Simulation summary

When a (001)-oriented NaCuS2 surface (C2/m) is calculated with r²SCAN, the surface energy per unit area is 0.4 J/m^2.
When a (012)-oriented Ni2TlPb2Bi4 surface (Pmn21) (spin-unpolarized) is calculated with r²SCAN, the surface energy per unit area is 0.2 J/m^2.
We ran r2SCAN+rVV10 on the (001) surface of V2WMo2O12 (P21/c) and found that its surface energy per unit area is 0.5 J/m^2.
We ran r²SCAN on a (011)-oriented Li8Th3ZrTe12 surface (P2) (remark: perhaps lowered by a distortion) and found that its surface energy per unit area is 0.3 J/m^2.
We ran r²SCAN on a (131)-oriented Pb2TiO2F4 surface (Aea2) and found that its surface energy per unit area is 0.5 J/m^2.
We ran r²SCAN on a (10-2)-oriented ScHf9N12 surface (C2/m) and found that its surface energy per unit area is 1.4 J/m^2.
When the (001) surface of GeS2 (I-42d) is calculated with r²SCAN, the surface energy per unit area is 0.1 J/m^2.
When a (311)-oriented Sc2OsGa surface (Fm-3m) is calculated with r²SCAN, the surface energy per unit area is 1.8 J/m^2.
We ran r²SCAN on a (001)-oriented BaPd4AlSi2 surface (P4/mmm) and found that its surface energy per unit area is 0.9 J/m^2.
When a (301)-oriented RePt8 surface (I4/mmm) is calculated with r²SCAN, the surface energy per unit area is 1.8 J/m^2.
We ran r²SCAN on a (001)-oriented Zn2Ga2S5 surface (P1) (remark: may be polar) and found that its surface energy per unit area is 0.7 J/m^2.
We ran r²SCAN on the (011) surface of La2Pt5Bi3 (Ibam) and found that its surface energy per unit area is 0.6 J/m^2.
When a (100)-oriented Y2MgGeO6 surface (P21/c) is calculated with r²SCAN, the surface energy per unit area is 1.6 J/m^2.
When a (111)-oriented PtCd surface (Pmma) is calculated with r²SCAN, the surface energy per unit area is 1.2 J/m^2.
We ran r²SCAN on a (0001)-oriented Li3Ga2N3 surface (P3m1) (remark: may be polar) and found that its surface energy per unit area is 0.9 J/m^2.
We ran PBEsol on a (11-23)-oriented W2Co3Ge surface (P63/mmc) (spin-unpolarized) and found that its surface energy per unit area is 3.0 J/m^2.